Calculated properties

r2SCAN-D4//ωB97X-D3(BJ) gives the gas-phase dissociative ionization e⁻ + AlMe(NMe3) → AlMe + NMe3⁺ + 2 e⁻ (remark: not checked against measurements) a thermochemical threshold energy at 0 K of 8.07 eV.

B2GP-PLYP-D3(BJ)//ωB97X-D3(BJ) gives the gas-phase dissociative ionization e⁻ + AlH3(OMe2) → AlH3⁺ + Me2O + 2 e⁻ (remark: not checked against measurements) a thermochemical threshold energy at 0 K of 11.29 eV.

B2GP-PLYP-D3(BJ)//ωB97X-D3(BJ) gives gas-phase B(NCO)₂⁺ production via e⁻ + B(NCO)₃ → B(NCO)₂⁺ + NCO + 2e⁻ (remark: not checked against measurements) a thermochemical threshold energy at 0 K of 12.29 eV.

ωB97M-V//ωB97X-D3(BJ) gives the gas-phase dissociative ionization e⁻ + Zn(OH)(dmap) → Zn(dmap) + OH⁺ + 2 e⁻ (dmap: 1-dimethylamino-2-propoxo) (remark: not checked against measurements) a thermochemical threshold energy at 0 K of 17.31 eV.

PBE0-D3(BJ)//ωB97X-D3(BJ) gives the gas-phase reaction e + BCl₃(AsH₃) → AsH₃⁺ + BCl₃ + 2e (remark: not checked against measurements) a thermochemical threshold energy at 0 K of 9.75 eV.

ωB97M-V//ωB97X-D3(BJ) gives the gas-phase dissociative ionization e⁻ + InHCl2 → InCl2⁺ + H + 2 e⁻ (remark: not checked against measurements) a thermochemical threshold energy at 0 K of 10.98 eV.

PBE0-D3(BJ)//ωB97X-D3(BJ) predicts that the gas-phase dissociative electron attachment e⁻ + TaS2 → TaS + S⁻ (remark: not checked against measurements; a ground state's spin is unsure) has a thermochemical threshold energy at 0 K of 3.37 eV.

CCSD(T)//ωB97X-D3(BJ) predicts that the gas-phase dissociative ionization e⁻ + c-C4H2F4 → C4HF4⁺ (SMILES FC1(F)[C]=CC1(F)F) (rearranged) + H + 2 e⁻ (parent molecule: 3,3,4,4-tetrafluorocyclobutene) has a thermochemical threshold energy at 0 K of 12.78 eV.

CCSD(T)//ωB97X-D3(BJ) gives the loss of O⁻ from ReO₃ on gas-phase electron attachment to leave neutral ReO₂ (remark: not checked against measurements; some of this molecule's thresholds have a large triples correction) a thermochemical threshold energy at 0 K of 5.12 eV.

ωB97M-V//ωB97X-D3(BJ) gives OH⁻ formation from TaCl₃(OH) by gas-phase DEA with loss of neutral TaCl₃ (remark: not checked against measurements; a ground state's spin is unsure; spin-contaminated) a thermochemical threshold energy at 0 K of 3.10 eV.

ωB97M-V//ωB97X-D3(BJ) predicts that the gas-phase dissociative ionization e⁻ + CFBr → CBr⁺ + F + 2 e⁻ has a thermochemical threshold energy at 0 K of 13.76 eV.

r2SCAN-D4//ωB97X-D3(BJ) predicts that the loss of Cl⁻ from RuCl₂(CO)₃ on gas-phase electron attachment to leave neutral RuCl(CO)₃ (remark: not checked against measurements) has a thermochemical threshold energy at 0 K of -0.40 eV.

PBE0-D3(BJ)//ωB97X-D3(BJ) predicts that the gas-phase dissociative electron attachment e⁻ + EtC≡CEt → CH3CH2CCCH2 + CH3⁻ (parent molecule: 3-hexyne) (remark: not checked against measurements) has a thermochemical threshold energy at 0 K of 3.19 eV.

r2SCAN-D4//ωB97X-D3(BJ) gives the gas-phase dissociative electron attachment e⁻ + GaMe2(NHMe) → GaMe(NHMe)⁻ + CH3 (remark: not checked against measurements) a thermochemical threshold energy at 0 K of 1.89 eV.

ωB97M-V//ωB97X-D3(BJ) gives the gas-phase dissociative ionization e⁻ + tBuBr → CH3CBrCH3 + CH3⁺ + 2 e⁻ (parent molecule: tert-butyl bromide) a thermochemical threshold energy at 0 K of 13.46 eV.

ωB97M-V//ωB97X-D3(BJ) predicts that the gas-phase dissociative electron attachment e⁻ + Mo(NtBu)Br2 → Mo(NtBu)Br⁻ + Br (remark: not checked against measurements) has a thermochemical threshold energy at 0 K of 2.16 eV.